[r²SCAN] monoclinic Ca2Au3Si in Cm: states at Fermi level with spin-orbit coupling = 0.38 per eV per atom